monoclinic HfO2 [#14], Ti-Zr pair (TiHf–ZrHf), charge 0, atom: Zr with 7 O at 2.05 to 2.26 Å, part of the defect
functional: r2SCAN
Bader charge of Zr (ground state): 2.66 e

bare monoclinic ZrO2(-111), surface Zr atom (bonded to 6 O, and to I of the adsorbate; 1.2 Å below the adsorbate-free surface's top heavy atom; one of 2 alike) beside intact adsorbed SiH2I2, coverage 0.75 per nm²
functional: r2SCAN on r2SCAN+rVV10 geometries
remark: partly dissociated, with a bond stretched by over 18%; at best metastable, as a reacted form is lower
Bader charge of Zr (ground state): 2.61 e
Bader charge of Zr (with the core hole, counting its charge): 2.64 e
range of the initial-state Zr 3d5/2 shifts over the like atoms (highest less lowest): 0.20 eV